First-principles data

Crystal; Symmetry; Case; Theory; Remark; Net magnetic moment [μB/atom]
NdSF; P4/nmm; (001) surface, 13.6 Å film; HSE06 hybrid DFT; -; 1.00
VNb2TaO8; Imm2, No. 44; (0 1 0)-oriented surface, 6.8 Å thick; HSE06 hybrid DFT; not the ground state; 0.17
MgCoAs; Pnma, No. 62; (1 1 0)-oriented surface, 5.0 Å thick; HSE06 hybrid DFT; -; 0.45
VHf2SeS5; Cm; -; r2SCAN meta-GGA; -; 0.11